Simulation summary

Ag on Ta's site in amorphous Ta4N5, mean over sites | r²SCAN (remark: a learned potential made the glass) | Bader charge on the Ag atom 0.32 e | V_B(Ag) 16.8 Å^3 | Ag magnetic moment 0.0 μB | distance from Ag to its nearest neighbor 2.25 angstrom
molybdenum silicide (MoSi₂) [#139], Ag diffusion by exchange with a vacancy, substitutional on the Si site, paired with V_Si | r²SCAN | Q_B(Ag, TS) from Bader charge analysis -0.44 e | μ(Ag) at the transition state 0.0 μB | relaxation volume at the saddle point 6.6 Å^3 | d_min(Ag-Si) at the TS 2.51 angstrom | d_min(Ag-Mo) at the TS 2.71 angstrom